Simulation summary

| Formula | Symmetry | Case | Functional | Average outward relaxation of the first-neighbor shell around the defect [Å] | Largest host-atom relaxation distance [Å] |
|---|---|---|---|---|---|
| ordered In₀.₂₅Al₀.₇₅P₀.₇₅As₀.₂₅ | #25 | neutral aluminum monovacancy (V_Al) (site 3 of 3), 32 atoms/cell | r2SCAN | 0.042 | 0.155 |